First-principles data

| compound | space group | method | compression modulus [GPa] |
|---|---|---|---|
| BaSrF4 | #123 | DFT (PBEsol) | 67 |